Calculated properties

Q: What does PET-OMat-S (machine-learned potential) give for PtIrGeSi in Pm?
A: The G_Hill is 72.86 GPa and the Hill-averaged Young's modulus is 192.1 GPa.